{"formula": "monoclinic La3Y3Bi3Te2Se", "sg": "Cm", "case": "under 2 GPa", "xc": "HISS", "computed band gap Eg [eV]": 0.00}
{"formula": "Ta4Al2CN", "sg": "P-3m1", "xc": "PBEsol", "volume per atom [Å3/atom]": 13.8}
{"formula": "orthorhombic MgCdSSe", "sg": "Pmm2", "case": "(010) in-plane biaxial strain of +1.6%", "xc": "DD-RSH-CAM", "computed minimum direct energy gap [eV]": 3.139}
{"formula": "monoclinic RbKLiAs", "sg": "P2_1/m", "xc": "MACE-MPA-0 (machine-learned potential)", "volume per atom [Å3/atom]": 32.7}
{"formula": "A15 V3Ga", "sg": "Pm-3n", "xc": "AM05", "density of states within about 0.2 eV of the Fermi energy [states/eV per atom]": 1.822}
{"formula": "monoclinic Pt3Ni2", "sg": "C2/m", "xc": "LDA", "density of states within about 0.2 eV of the Fermi energy [states/eV per atom]": 1.802, "spin polarization near the Fermi level [%]": -26.15, "largest local spin magnetic moment μ_spin [Bohr magnetons]": 0.558}
{"formula": "triclinic ZrCuGaSn", "sg": "P-1", "xc": "MS-PBEl", "volume per atom [Å3/atom]": 17.7}
{"formula": "L12 TaAl3", "xc": "PBEsol", "bulk modulus [GPa]": 132}